Calculated properties

Crystal  Space group  Case  expt.  Theory  Result
C7H5IO2  P21  -  -  HSE06+D3  lattice constant a 4.202 Å; b lattice parameter 5.930 Å; length of lattice vector c 14.55 Å; density ρ 2.276 g/cm^3; avg. NN distance rNN 1.197 Å; angle between the a and c axes of the conventional cell 93.34 deg
CaSiP2O8  C2/c  -1.2% uniaxial strain along [001]  -  r2SCAN  lattice constant a 15.47 Å; b lattice parameter 4.979 Å; length of lattice vector c 7.603 Å; density ρ 3.266 g/cm^3; avg. NN distance rNN 1.616 Å; d_min(P–first shell) 1.501 Å
KMnCl3  Pm-3m  -1% biaxial strain in the (111) plane  unstrained KMnCl3 (tetragonal perovskite): density = 2.67 g/cm³ (flotation in toluene)  HSE06  lattice constant a 5.022 Å; density ρ 2.628 g/cm^3; avg. NN distance rNN 2.714 Å; d_min(Cl–first shell) 2.511 Å; longest center-to-vertex distance in the Cl coordination polyhedron 2.511 Å; strain along the (111) plane normal 0.877 %
Cs3TaO4  I-42m, #121  -  -  HSE06  lattice constant a 6.212 Å; length of lattice vector c 11.58 Å; density ρ 4.783 g/cm^3; avg. NN distance rNN 2.279 Å
LaMnSiN  P4/nmm  spins ferromagnetic  -  PBEsol  lattice constant a 3.771 Å; length of lattice vector c 8.559 Å; density ρ 6.438 g/cm^3; avg. NN distance rNN 2.093 Å
HfTa3Nb3C7  R3m, #160  7.5 GPa  -  r2SCAN  lattice constant a 3.155 Å; length of lattice vector c 54.09 Å; density ρ 11.58 g/cm^3; avg. NN distance rNN 2.220 Å; d_min(Ta–first shell) 2.207 Å; longest center-to-vertex distance in the Ta coordination polyhedron 2.230 Å
PdPtNi4B2  Amm2, #38  biaxial ε∥ = -0.8%, (001) plane  -  r2SCAN  lattice constant a 6.724 Å; b lattice parameter 2.923 Å; length of lattice vector c 8.366 Å; density ρ 11.27 g/cm^3; avg. NN distance rNN 2.080 Å; d_min(Ni–first shell) 2.022 Å
Ni11SbAs2  Amm2, #38  -  -  PBE  lattice constant a 4.130 Å; b lattice parameter 18.31 Å; length of lattice vector c 4.363 Å
ZrCo6Si6  P6/mmm, #191  -  -  r2SCAN  lattice constant a 4.866 Å; length of lattice vector c 7.469 Å; density ρ 6.651 g/cm^3; avg. NN distance rNN 2.350 Å; d_min(Zr–first shell) 2.572 Å; longest center-to-vertex distance in the Zr coordination polyhedron 3.072 Å
ordered BaSi0.25Ge0.75  Cm, #8  -  -  r2SCAN  lattice constant a 10.16 Å; b lattice parameter 8.548 Å; length of lattice vector c 6.542 Å; density ρ 5.045 g/cm^3; avg. NN distance rNN 3.010 Å; angle between the a and c axes of the conventional cell 112.8 deg
PtNb2Se6  C2/m  at 2 GPa  -  r2SCAN+D3(BJ)  lattice constant a 12.18 Å; b lattice parameter 3.354 Å; length of lattice vector c 10.25 Å; density ρ 7.506 g/cm^3; avg. NN distance rNN 2.517 Å; d_min(Nb–first shell) 2.590 Å
V4GaC2As  P-6m2  -  -  r2SCAN  lattice constant a 3.017 Å; length of lattice vector c 11.98 Å; density ρ 6.550 g/cm^3; avg. NN distance rNN 2.177 Å